{"compound": "Li₂MgBr₄(201)", "space_group": "Cmmm", "system": "Li₂MgBr₄-terminated, with Li₂MgBr₄ beneath, from the bulk band edges", "method": "DFT-HSE06", "electron affinity (EA) [eV]": 1.79}